Simulation summary

- monoclinic I4SrV (#10): r2SCAN+D3(BJ) magnetic moment 0.50 μB/atom
- tetragonal Cu2GdP2 (#139): MVS average DOS within approximately ±0.2 eV of the Fermi level 0.305 states/eV per atom, spin polarization near E_F 4.10 %, highest spin moment of any atom 6.769 Bohr magnetons
- tetragonal AsCe2Cl2I (#99): PET-OMat-S (machine-learned potential) Voigt–Reuss–Hill shear modulus 16.57 GPa, Hill-averaged Young's modulus 44.44 GPa, elastic modulus C11 66.54 GPa, elastic modulus C12 35.01 GPa, elastic modulus C13 30.36 GPa, elastic modulus C33 97.72 GPa
- hexagonal AgCu5 (#189): WC (remark: doubtful: it includes the strain energy of another functional's geometry) heat of formation 0.07 eV/atom